DFT results

| crystal | system | theory | Wiberg bond index of the forming Ga–Cl bond |
|---|---|---|---|
| first activated complex formed as HCl splits the gallium–oxygen bond of GaF2(H2O)-OGa(OH)2(H2O) (a cluster mimicking Ga2O3) in aqueous solution | 3 further explicit waters, etchant at 1 mol/L, its parts already together, a path on which the metal first binds the new group; at this point: Ga-Cl forms | ωB97M-V/SMD//B3LYP-D4 | 0.20 |